With DFT (r2SCAN), we obtain for MnCo2AlGe2 [P-3m1] a spin-spiral stabilization energy relative to the most stable collinear configuration of 0.0 meV per magnetic atom, a spin-spiral twist rate q of 0 ° per nm, a deviation from collinearity of the nearest mutually rotated spins in the spin spiral of 0.00 degrees and a share of the cost of twisting the spins removed by exchange frustration of 60 %.